{"formula": "β-Sn (503)[010] symmetric tilt grain boundary", "xc": "DFT-r2SCAN", "remark": "r2SCAN puts another bulk phase lower; may depend on the cell's size; the boundary is a wide layer", "minimum Sn-Sn distance [Å]": 2.92}